Simulation summary

| compound | symmetry | case | theory | result |
|---|---|---|---|---|
| CoAlGe | No. 129 | - | rVV10+SOC | net magnetization 0.15 μ_B/atom |
| V7W2Mo2 | C2/m | (001) surface, 5.7 Å film | r²SCAN+rVV10 | E<sub>vac</sub> − E<sub>F</sub> 3.98 eV |